HfTe5 (hafnium pentatelluride), two-dimensional (2D) nanosheet, +3% in-plane biaxial strain | DFT-r2SCAN (remark: doubtful) | workfunction: 4.7 eV
HfSnSe4, sheet | optB86b-vdW | workfunction: 6.1 eV
PtMoSe4 (platinum molybdenum selenide), two-dimensional (2D) nanosheet | DFT-HSE06 (remark: doubtful: this k-mesh is coarse for a metal) | workfunction: 4.9 eV
ZrSnSe4, sheet | DFT-r2SCAN | workfunction: 6.2 eV
NbS2 (niobium disulphide), two-dimensional (2D) nanosheet | DFT-PBEsol | workfunction: 6.1 eV
GaSb (gallium antimonide), two-dimensional (2D) nanosheet | DFT-r2SCAN (remark: doubtful) | workfunction: 5.2 eV
TiVPbS6, sheet, on the lattice of TiVSnS6 | DFT-PBE | workfunction: 5.7 eV
TiBr3 (titanium tribromide), two-dimensional (2D) nanosheet | DFT (LDA) | workfunction: 5.0 eV